{"formula": "HgZn5S3Se3", "sg": "P3m1", "xc": "HSE06 hybrid DFT", "lowest Γ-point phonon frequency excluding acoustic modes (imaginary reported as negative) [cm⁻¹]": 26.81}
{"formula": "GaB2Sb3", "sg": "P3m1", "xc": "r2SCAN meta-GGA", "DOS within ~0.2 eV of EF [states/eV per atom]": 0.059}